Computed values

We ran binary-encounter-Bethe (BEB) theory on G0W0 levels//ωB97X-D3(BJ) on gaseous Hf(tBu)(OMe)3 (name: (tert-butyl)trimethoxohafnium) (remark: not checked against measurements) and found that its total electron-impact ionization cross section at the peak is 32.0 Å² and its position of the maximum in the electron ionisation cross-section is 76 eV.

We ran binary-encounter-Bethe (BEB) theory on G0W0 levels//ωB97X-D3(BJ) on gaseous Te(SiH3)Cl (name: chloro(silyl)tellurium) (remark: this method missed its lab check) and found that its total electron-impact ionization cross section at the peak is 13.8 Å².

We ran binary-encounter-Bethe (BEB) theory on G0W0 levels//ωB97X-D3(BJ) on gaseous LuI3 (name: lutetium triiodide) (remark: not checked against measurements) and found that its total electron-impact ionization cross section at the peak is 20.5 Å² and its position of the maximum in the electron ionisation cross-section is 56 eV.

We ran binary-encounter-Bethe (BEB) theory on G0W0 levels//ωB97X-D3(BJ) on gaseous [CuCl]2 (name: copper monochloride dimer) (remark: not checked against measurements) and found that its total electron-impact ionization cross section at the peak is 13.5 Å² and its position of the maximum in the electron ionisation cross-section is 106 eV.